DFT results

Formula	Symmetry	Method	Remark	Formation energy [eV per atom]
Ta₅NbC₃	No. 156	r2SCAN-L	doubtful: it includes the strain energy of another functional's geometry	-0.66
InGa₃BAs₅	No. 8	r2SCAN	-	-0.27
Sc₂CO	No. 166	RPA@r2SCAN	-	-2.00
Cu₃NbSe₃Te	No. 160	r2SCAN	-	-0.55
LiYPdSi	No. 216	SevenNet-0 (machine-learned potential)	-	-0.66
Mg2Cd3S2Te3	Imm2	HSE06	-	-0.86
Zn₄TeS₃	No. 6	r2SCAN	doubtful: it includes the strain energy of another functional's geometry	-0.78
Ba₂HgS₂Br₂	No. 12	HSE06	-	-1.81
Na₂Al₂S₃Se	No. 5	PBEsol+SOC	doubtful: it includes the strain energy of another functional's geometry	-1.16
ScPtNiSn	F-43m	PET-OMat-S (machine-learned potential)	-	-0.72
YRhH₆	No. 166	PET-OMAD-S (machine-learned potential)	-	-0.45
Hf₂ZrTiN₂	No. 38	r2SCAN+D3(BJ)	-	-1.40
Sc₃ZnAl₃Si₂	No. 189	PET-OMat-S (machine-learned potential)	-	-0.57
Ca₃Ag₂Zn	No. 65	PBEsol	-	-0.25
HfCuGa	No. 187	r2SCAN+rVV10+SOC	-	-0.46
InHfF₅	No. 44	r2SCAN	-	-3.35